## Ga2NAs (No. 31), (100) face, t_film = 5.4 Å
PBEsol results
electron affinity: 4.3 eV

## Ti-Ag compound TiAg (No. 129)
PBE results
density of states within about 0.2 eV of the Fermi level: 0.465 states/eV per atom